{"compound": "ordered Zr₀.₇₅Ti₀.₂₅N", "space_group": "R-3m", "system": "F interstitial", "method": "r²SCAN", "binding energy for single-F insertion [eV]": 0.09, "V(host + one F atom) − V(host) [Å3]": 11.4, "net spin moment change of the simulation cell after inserting one fluorine atom [Bohr magnetons]": 0.00}
{"compound": "La₃InC", "space_group": "Pm-3m", "method": "r²SCAN", "theoretical density [g/cc]": 6.23, "cohesive energy of the solid [eV atom⁻¹]": 4.82, "N(EF) [per eV per atom]": 0.55}
{"compound": "Co7Pt", "space_group": "Fm-3m", "system": "(331) surface", "method": "GGA-PBEsol", "surface energy σ [J/m2]": 2.66}
{"compound": "chalcopyrite MgSnAs₂", "method": "r2SCANh", "formation energy per atom [eV atom⁻¹]": -0.43}
{"compound": "ZrAl3-type Pd₃Tl", "space_group": "I4/mmm", "method": "r²SCAN", "shear modulus G [GPa]": 46, "modulus of elasticity in tension [GPa]": 126}
{"compound": "BaAu₂As₄", "space_group": "Fddd", "system": "(117) slab", "method": "r²SCAN", "surface energy σ [J/m2]": 0.48}
{"compound": "Tc₃Al₂Si₄", "space_group": "C2", "method": "r²SCAN", "theoretical density [g/cc]": 6.44, "energy relative to competing phases [meV atom⁻¹]": 81, "cohesive energy of the solid [eV atom⁻¹]": 5.50, "N(EF) [per eV per atom]": 0.35}
{"compound": "TiV₃O₉", "space_group": "C2/m", "method": "r2SCAN+U", "remark": "the magnetic order is undecided", "largest local moment [Bohr magnetons]": 0.69}
{"compound": "ordered Sn₀.₅Ge₀.₅O₂", "space_group": "P2₁/c", "method": "G0W0 with the Bethe-Salpeter equation (from r2SCAN)", "computed optical energy gap from BSE on top of G0W0 [eV]": 3.39, "G0W0-BSE energy of the first direct exciton [eV]": 3.39, "computed Eb of the optical-gap exciton [eV]": 0.20}
{"compound": "ordered Mg₀.₂Hg₀.₈Te", "space_group": "I-4", "method": "HSE", "computed Eg^dir [eV]": 0.63, "computed band gap with SOC [eV]": 0.34}
{"compound": "ZrVO4", "space_group": "P2/c", "method": "r2SCAN+U+rVV10", "largest local moment [Bohr magnetons]": 0.77, "magnetic polarization J [T]": 0.00, "energy change from FM to the most stable non-FM ordering [meV per magnetic atom]": -1}
{"compound": "MgCuGa", "space_group": "Amm2", "method": "r²SCAN", "average volume per atom [A^3/atom]": 15.5}
{"compound": "WCr₂", "space_group": "I4/mmm", "system": "(101) slab, non-spin-polarized", "method": "r²SCAN", "surface energy σ [J/m2]": 3.74}
{"compound": "Bi₂Ge₂Se₅", "space_group": "P-3m1", "method": "vdW-DF-cx", "total magnetic moment per atom [Bohr magnetons per atom]": 0.00}
{"compound": "Hf2Ag", "space_group": "I4/mcm", "system": "(201) surface", "method": "r2SCAN+rVV10", "surface energy σ [J/m2]": 1.86}
{"compound": "BaLa₂PtO₅", "space_group": "P4/mbm", "method": "r²SCAN", "crystal elongation from the Wulff construction": 1, "flatness of the minimum-surface-energy crystal shape": 1.05, "Wulff-averaged surface energy [J/m2]": 1.22, "ΔEf (5 nm particle) [eV atom⁻¹]": -2.748}
{"compound": "double perovskite Sr₂LaBiO₆", "method": "an optimally tuned hybrid (PBE-based)", "optimally tuned short-range exact-exchange fraction [%]": 22.0, "Wannier spread Ω of the orbital used for tuning [Å²]": 1.23}
{"compound": "Hf₂GaC", "space_group": "P6₃/mmc", "system": "H interstitial", "method": "r²SCAN", "binding energy for single-H insertion [eV]": 0.20, "V(host + one H atom) − V(host) [Å3]": -0.1, "net spin moment change of the simulation cell after inserting one hydrogen atom [Bohr magnetons]": 0.00}
{"compound": "Sr₃Fe₃SbSi₂O₁₄", "space_group": "P321", "method": "HSE", "formation energy per atom [eV atom⁻¹]": -2.46}
{"compound": "Na₈SnSb₄", "space_group": "Fd-3m", "system": "(331) slab", "method": "r2SCAN+rVV10", "surface energy σ [J/m2]": 0.37}
{"compound": "YVO4", "space_group": "I41/amd", "method": "r2SCAN+U", "formation energy per atom [eV atom⁻¹]": -3.22}
{"compound": "Mg₂InTaO₆", "space_group": "R3", "method": "r²SCAN", "formation energy per atom [eV atom⁻¹]": -2.77}
{"compound": "Hg₂ZnSe₃", "space_group": "Cc", "method": "HSE", "computed Eg^dir [eV]": 0.58, "computed band gap with SOC [eV]": 0.46}
{"compound": "MnCo₅", "space_group": "P-62m", "system": "(0001) slab", "method": "RPBE", "E_ads(H) from RPBE [eV]": -0.46, "E_ads(S) from RPBE [eV]": -1.935, "RPBE adsorption energy of H relative to that of S [eV]": 1.47}